First-principles data

Compound, Space group, Case, Method, Remark, Only stable charge state [e]
rhombohedral GeTe, -, substitutional sulfur impurity at the tellurium site, DD-RSH-CAM, this method missed its lab check, 0.00
GeSi3, P-4m2, "Hf on Ge's site, an ordered alloy", DD-RSH-CAM, this method missed its lab check, 0.00
zinc-blende InP, F-43m, Al on In's site, DD-RSH-CAM, -, 0.00
3R-MoS2, R3m, W on Mo's site, r²SCAN+rVV10 with HSE06 band edges, a further charge may be stable, 0.00
ZB GaAs, -, substitutional phosphorus impurity at the arsenic site, HSE, -, 0.00
zinc-blende AlAs, F-43m, Ga on Al's site, DD-RSH-CAM, -, 0.00
In3AlAs4, P-43m, "La on Al's site, an ordered alloy", DD-RSH-CAM, -, 0.00
diamond-cubic Ge, -, zirconium at a substitutional site, HSE, a further charge may be stable; this method missed its lab check, 0.00
2H-MoTe2, P63/mmc, O on Te's site, HSE, a further charge may be stable, 0.00
diamond cubic Si, Fd-3m, C on Si's site, DD-RSH-CAM, -, 0.00
zinc-blende GaSb, -, ruthenium interstitial, HSE, a lower state may be missing; this method missed its lab check, 0.00
α-SnO, #129, substitutional silicon impurity at the oxygen site, r²SCAN+rVV10 with HSE06 band edges, a further charge may be stable; this method missed its lab check, 0.00
zinc-blende AlP, F-43m, As on P's site, DD-RSH-CAM, -, 0.00
CuAu-ordered GaAlAs2, P-4m2, "Gd on Ga's site, an ordered alloy", r²SCAN with HSE06 band edges, -, 0.00
monoclinic As2Se3, #12, "substitutional antimony impurity at the arsenic site, Wyckoff letter i, multiplicity 4, bonded to 3 Se, mean bond length 2.47 Å", r²SCAN+rVV10 with HSE06 band edges, this method missed its lab check, 0.00
tetragonal PbTiO3, #99, substitutional aluminum impurity at the titanium site, r²SCAN with HSE06 band edges, a further charge may be stable; this method missed its lab check, -1